DFT results

1. cubic Ti3BPb (space group Pm-3m, No. 221): PET-OMAD-S (machine-learned potential) formation energy -0.41 eV/atom
2. GaCu2 (space group I4/mmm): DFT (PBEsol) density of states within about 0.2 eV of the Fermi level 0.253 states/eV per atom, mean Fermi velocity 10.62 10⁵ m/s, elastic constant C11 132.9 GPa, elastic constant C12 139.7 GPa, elastic constant C13 124.3 GPa, elastic constant C33 197.8 GPa
3. zinc-blende BP, -3% biaxial strain in the (001) plane: GFN1-xTB (tight binding) energy relative to the unstrained cell 24.36 meV/atom, mean in-plane stress, positive in tension -11.37 GPa
4. D022 VAl3 (space group I4/mmm): DFT (PBEsol) volume 14.4 Å³/atom